First-principles data

Crystal, Functional, Remark, "Si–Br distance in the transition state, breaking bond [Å]", Modulus of the imaginary harmonic frequency of the transition structure on a rigid slab [cm⁻¹], Total net Bader charge of the adsorbed species in the TS geometry [e], Zero-point energy correction to the forward activation energy [eV]
SiHBr₃* → SiHBr₂* + Br* on W(110), rev-vdW-DF2, it probably has a faster way to split, 2.42, 165, -0.35, -0.03
"elementary step SiBr₂* → SiBr* + Br* on the Si-terminated ZrSi₂(021) surface, axes c < a < b", rev-vdW-DF2, -, 2.55, 16, -0.48, -0.01